Simulation summary

Ca1 O4 Sr1 V1 (I4mm); PBE+U; magnetic moment per atom: 0.14 μB per atom
B-type gadolinium sesquioxide; r²SCAN; magnetic moment per atom: 2.80 μB per atom
VPtSi (F-43m), on the lattice of VRuSi; GGA-PBEsol; magnetic moment per atom: 0.32 μB per atom
B2 NiMn; GGA-PBE; magnetic moment per atom: 2.16 μB per atom
beta-MnO2 (P42/mnm), -0.5% biaxial strain in the (100) plane; GGA-PBEsol; magnetic moment per atom: 0.00 μB per atom
C1 Fe1 Re2 Sn1 (P4/mmm); GGA-PBEsol (remark: not the ground state); magnetic moment per atom: 0.25 μB per atom
Cr1 Hf1 N1 (Cmmm); GGA-PBEsol; magnetic moment per atom: 0.26 μB per atom
HfVS4, sheet; GGA-PBE; magnetic moment per atom: 0.00 μB per atom